Formula; Case; Theory; Bond length O-La [Å]; Bond length O-Ru (to the adsorbate) [Å]
hexagonal La2O3 with a bare (0001) surface; "surface O atom (bonded to 3 La, and to Ru of the adsorbate; 0.1 Å above the adsorbate-free surface's top heavy atom) beside intact adsorbed RuO4, at a coverage of 0.83/nm²"; r2SCAN+rVV10; 2.43; 2.13